YAlSi (I41md), neutral Ar interstitial, 30-atom cell | vdW-DF3-opt2 | mean density of states in a window of roughly ±0.4 eV centred on E_F: 0.336 states/eV per atom
gallium aluminum arsenide (Ga5Al2As7) (Imm2, orthorhombic), Ga-site Si (SiGa) (site 3 of 3), substitution level 1/10 | r²SCAN (remark: doubtful) | substitution energy E_sub: 1.73 eV